{"compound": "atomistic model 3 of SiO₂ on the (001) surface of silicon", "system": "Si atom (bonded to 4 O at 1.60 to 1.63 Å; 1.1 Å into the amorphous SiO2 from the interface) in a stack", "method": "r2SCAN ΔSCF on HSE06 geometries", "remark": "atoms' shifts narrowly missed their lab check; one small model of the interface; the frozen core made Si's shifts 12% too large in test molecules; includes this model's interface dipole", "Si 2p chemical shift from the average binding energy in the bulk-like region of the elemental Si [eV]": 3.69}